DFT results

compound & space group & system & functional & remark & result \\
\hline
gas-phase reaction Fe(CO)5 → Fe(CO)4 + CO & - & - & a collision-limit estimate on ωB97M-V//PBE0-D3(BJ) & not checked against measurements; unsure, as CCSD(T) disagrees; a ground state's spin is unsure & upper limit of log10 k∞ (k∞ in s⁻¹) at 200 °C 4.9; upper limit of log10 k∞ (k∞ in s⁻¹) at 300 °C 7.4; upper limit of log10 k∞ (k∞ in s⁻¹) at 400 °C 9.2 \\
copper (Cu) & Fm-3m, No. 225 & Al_Cu-N_i pair, 108-atom host supercell & DFT (r2SCAN) & not checked against measurements; only an order of magnitude, with no vibrational entropy & log10 of the equilibrium association constant K = [XY]/([X][Y]) in dilute solution at 100 °C (pair and free-solute concentrations per host atom) 5.9; log10 of the equilibrium association constant K = [XY]/([X][Y]) in dilute solution at 400 °C (pair and free-solute concentrations per host atom) 3.6 \\
TiN(001)/a-HfO2/TiN(001) stack with 5.2 extra O atoms per nm² & - & Ti atom (bonded to 1 H at 1.78 Å and 6 N at 2.05 to 2.18 Å; bonded to the added H; 2.2 Å into the electrode from the electrode's outer plane) at interstitial H (3.2 Å into the electrode from the electrode's outer plane) in a stack & LAK ΔSCF on r²SCAN geometries & atoms' shifts narrowly missed their lab check; one small model of the interface; the stack has a lower, rebuilt form & E_B(Ti 2p3/2) relative to E_F, calibrated to one measured peak 455.03 eV; E_B(Ti 2p) − mean E_B(Ti 2p, defect-free electrode interior) 0.10 eV \\
amorphous SiO2 with 4.1×10¹⁴ OH/cm² & - & reaction O-H* + Zr(NMe2)4 → O-Zr(NMe2)3* + HNMe2 (Zr(NMe2)4 = tetrakis(dimethylamido)zirconium) at a full inhibitor layer of acetic acid (bound by AcOH + OH* → C2H3O2* + H2O; 3.4 per nm²), less one molecule per cell,, 10 Pa gas pressure, 1.45 nm² cell & transition-state theory on r²SCAN+rVV10 & not checked against measurements; from a constrained structure, not a true saddle; one patch of a glass that a learned potential made; the slab has a lower form; with estimated vibrations & log10 of the net turnover frequency in s⁻¹ at 150 °C, neglecting competing reactions 4.1; log10 of the net turnover frequency in s⁻¹ at 250 °C, neglecting competing reactions 3.1; log10 of the net turnover frequency in s⁻¹ at 350 °C, neglecting competing reactions 1.8 \\
amorphous phase of InGaZnO4 (270 K/ps quench) & - & H atom (neighbours Ga at 1.76 Å (which has 5 O), In at 2.02 Å (5 O); nearest O at 2.46 and 2.56 Å) at an O vacancy holding one H (charge -1; as H on metal; the missing O was bonded to 2 In and 1 Ga; nearest metals Zn at 1.5 Å, In at 1.9 Å, Zn at 2.1 Å, Zn at 2.6 Å and Ga at 3.0 Å) & DFT (r2SCAN) & such values missed their lab check, which had only other elements; a learned potential made the glass; metals trap two of the electrons, and in HSE06 such forms are almost never as stable as charge +1; includes a lasting rearrangement of the glass & ²H quadrupole coupling constant C_Q 0.060 MHz; quadrupolar asymmetry 0.03 \\
transition state of the gas-phase ligand exchange SiH2I2 + SiH2Cl2 → SiH2ClI + SiH2ClI & - & singlet reaction channel & ωB97X-D3(BJ) & - & d(Si–I) of the breaking bond 2.51 Å; Mayer bond order (MBO) of the Si–I bond being broken 0.86; d(Si–Cl) of the breaking bond 2.47 Å; Mayer bond order (MBO) of the Si–Cl bond being broken 0.53; Si···Cl separation in the nascent bond 2.49 Å; Mayer bond order (MBO) of the Si–Cl bond being formed 0.53 \\
monoclinic hafnium(IV) oxide & P2_1/c, No. 14 & Al(Hf)–V(O) pair, charge 0, spin 1/2, on the O site with 3 Hf at a mean 2.08 Å, about C1 symmetry, nucleus: O with 3 Hf at 2.06 to 2.10 Å, 2.1 Å from the atom with the most spin & hybrid DFT (HSE06) & - & ¹⁷O isotropic hyperfine coupling constant -7.14 MHz; A_dip(¹⁷O) (A∥ = A_iso + 2A_dip) -3.32 MHz; ¹⁷O quadrupole coupling constant -1.28 MHz; η_EFG 0.80; Voronoi atomic spin population ρ 0.054 electrons; integrated s spin density inside the atomic PAW sphere 0.001 electrons \\
interstitial oxygen in amorphous indium gallium zinc oxide (In:Ga:Zn = 1:3:6) & - & at a site where it rests at charge 0 as a peroxide ion, with O bonded to Ga at 1.92 Å, Zn at 2.23 Å, and O bonded to Ga at 1.92 Å, Ga at 1.94 Å, Fermi level at the conduction band minimum, against ½O2 & HISS & a learned potential made the glass; not checked against measurements, and a related check on crystals missed; one site in one model & ΔE_f (charge 0) 1.02 eV; ΔE_f (charge -2) -2.24 eV \\
gaseous WO(OMe)2 & - & name: dimethoxooxotungsten & ωB97M-V//ωB97X-D3(BJ) & not checked against measurements; spin-contaminated & vertical detachment energy of the anion 1.15 eV \\
Si–O bond-breaking reaction of water with Si(OH)F2-OSiH3 (a cluster mimicking SiO2) promoted by aqueous ethane-1,2-diamine & - & with 3 extra explicit water molecules and 1 M etchant, via an associative route other than the lowest route identified & ωB97M-V/C-PCM//B3LYP-D4 & this method missed its lab check & Δ‡G at 25 °C (greatest increase from the reactants or any preceding local minimum) 60.3 kJ/mol \\
the gas-phase dissociative ionization e⁻ + ReH → Re + H⁺ + 2 e⁻ & - & - & PBE0-D3(BJ)//ωB97X-D3(BJ) & not checked against measurements & 0 K thermochemical limit for the reaction 15.81 eV \\
amorphous In-Ga mixed oxide with a molar In-to-Ga ratio of 1:5 & - & Ga atom (bonded to 5 O; to 6 O without the defect; 2.33 Å from the defect) at an O vacancy holding one H (charge +1; as H on metal; the missing O was bonded to 1 In and 2 Ga; nearest metals Ga at 1.8 Å, In at 2.2 Å, Ga at 2.3 Å, Ga at 3.4 Å and Ga at 3.7 Å) & LAK on r²SCAN geometries & such values missed their lab check; a learned potential made the glass & ⁷¹Ga quadrupole coupling C_Q (eQV_zz/h) 23.7 MHz \\
gaseous BH & - & name: boron monohydride & ωB97M-V//ωB97X-D3(BJ) & - & contribution of boron 2p atomic orbitals to the molecular orbital that loses an electron on vertical ionization 44 %; contribution of boron 2s atomic orbitals to the molecular orbital that loses an electron on vertical ionization 39 %; contribution of hydrogen 1s atomic orbitals to the molecular orbital that loses an electron on vertical ionization 10 %; weight of the vertical-ionisation hole orbital outside the span of the occupied free-atom shells 6 %; root-mean-square radius of the orbital emptied on vertical ionisation 1.3 Å \\
substitutional As on one Si site 4.5 Å below the Si-terminated CoSi2(111) surface & - & - & r²SCAN+rVV10 on rescaled rev-vdW-DF2 geometries & the same calculation in rev-vdW-DF2 missed its lab check on pure metals; the thin clean slab is slightly more stable with its upper planes slid & E_form(As_Si) with respect to AsH3(g) − 3/2 H2(g) and solid Si 0.12 eV; segregation energy E_seg with respect to the same type of site at a depth of 6.1 Å (negative if this site is favoured) 0.01 eV \\
tetragonal P42/nmc HfO2 with La substituting 6.25% of the cation sites and charge-compensating vacancies on 1.56% of the O sites & - & in-plane cell vectors of the polar phase's (111) plane scaled by +1% biaxial strain, own orientation of lowest energy, one special quasi-random Hf30La2O63 cell & DFT (LDA) & not checked against measurements; the tetragonal cell is distorted, and is tetragonal only on average & mean optical dielectric constant 5.12 \\
amorphous indium gallium zinc oxide with an atomic ratio of In:Ga:Zn = 4:1:1 & - & In atom (bonded to 5 O and 1 H; to 6 O without the defect; 2.20 Å from the defect) at an O vacancy holding one H (charge +1; as H on metal; the missing O was bonded to 2 In, 1 Ga and 1 Zn; nearest metals In at 2.1 Å, Ga at 2.1 Å, In at 2.2 Å, Zn at 2.4 Å and Zn at 3.4 Å) & DFT (r2SCAN) & such values missed their lab check, which had only other elements; a learned potential made the glass & ¹¹⁵In nuclear quadrupole coupling constant (C_Q) -261 MHz; quadrupolar asymmetry 0.70 \\
third transition state in the aqueous cleavage of the Si-O bond of Si(OH)3-OGa(OH)2(H2O) (a cluster model of a silicate of Ga) by water & - & 3 further explicit waters, in pure water, associative path; at this point: Si-O breaks & ωB97M-V/SMD//B3LYP-D4 & - & Si(central)–O(leaving) Wiberg index 0.21; partial charge on the central Si from IAO population analysis 1.90 e; net atomic charge of the leaving O from IAO population analysis -0.85 e \\
β-Si3N4 & P63/m & interstitial B, in the lowest form on its migration path & hybrid DFT (HSE06) & a rival form or path lies close; not checked against measurements & lowest principal elastic dipole moment at charge -1 and E_F = E_v (positive sign: defect expands the lattice) 1.7 eV; intermediate principal value of the elastic dipole tensor (positive = expansive) for charge state -1, Fermi level at the VBM 18.4 eV; largest elastic dipole eigenvalue at charge -1, Fermi energy at the valence-band maximum (positive if the lattice expands) 33.0 eV \\
Ga4LuNi & Cmcm, No. 63 & DFT-r2SCAN optimised structure, a_0 < c_0 < b_0 & PBEsol + Boltzmann transport with a constant mean free path & not checked against measurements & transverse Lorentz-force magnetoresistance Δρ/ρ (mean over three axes, B × MFP = 100 T nm) 2.8 %; transverse Lorentz-force magnetoresistance Δρ/ρ (mean over three axes, B × MFP = 1000 T nm) 57 %; longitudinal orbital magnetoresistance Δρ/ρ at Bℓ = 100 T nm, averaged over three axes 1.7 %; longitudinal orbital magnetoresistance Δρ/ρ at Bℓ = 1000 T nm, averaged over three axes 26 % \\
wurtzite AlN & P63mc & interstitial Cl, charge +1, no free-carrier scattering, 1e20 defects/cm³ & PBEsol (partly with r²SCAN force constants) + T-matrix and Boltzmann transport & the same calculation in r2SCAN missed its lab check on dopants that give free carriers; the defect's scattering is probably a little low & average inverse relaxation time for phonon-defect scattering at 2 THz 1.1 ns⁻¹; average inverse relaxation time for phonon-defect scattering at 3 THz 9.9 ns⁻¹; average inverse relaxation time for phonon-defect scattering at 4 THz 150 ns⁻¹; average inverse relaxation time for phonon-defect scattering at 6 THz 140 ns⁻¹; average inverse relaxation time for phonon-defect scattering at 8 THz 150 ns⁻¹; average inverse relaxation time for phonon-defect scattering at 12 THz 140 ns⁻¹ \\
solid Ti(C5H5)(NMe2)2Cl & - & P21/c phase, molecular solid, 4 formula units in each primitive cell & rev-vdW-DF2 & - & crystal density 1.365 g/cm^3; lattice repeat distance along the unique axis 10.967 Å; wavenumber of the softest optical mode at Γ 25 cm-1 \\
one arsenic atom replacing aluminum in the outermost plane of the aluminum-terminated (110) face of gamma-TiAl & - & 4-atom cell indexing & RPBE on rescaled rev-vdW-DF2 geometries & the same calculation in rev-vdW-DF2 missed its lab check on pure metals & E_form(As_Al) with respect to AsH3(g) − 3/2 H2(g) and solid Al -1.49 eV; segregation energy E_seg with respect to the same type of site at a depth of 5.5 Å (negative if this site is favoured) -0.99 eV \\
Pca2₁ Hf0.5Zr0.5O2 with 6.25% Gd on cation sites, compensated by vacancies on 1.56% of O sites & - & in-plane cell vectors of the polar phase's (111) plane scaled by +2% biaxial strain, own orientation of lowest energy, one special quasi-random Hf15Zr15Gd2O63 cell & DFT-PBEsol & not checked against measurements & shortest pseudocubic lattice parameter 5.097 Å; intermediate pseudocubic lattice parameter 5.120 Å; largest pseudocubic lattice parameter 5.298 Å \\
amorphous-phase ZrO2 & - & one Kr atom, most stable location in one simulation box, center-to-nearest-atom distance in undisturbed glass: 2.1 Å, shortest contact: Kr···O 2.70 Å & r²SCAN on r²SCAN+rVV10 geometries & not checked against measurements; a learned potential made the glass; bonds of the glass change & incorporation energy relative to the isolated gas species (negative if bound) 2.03 eV \\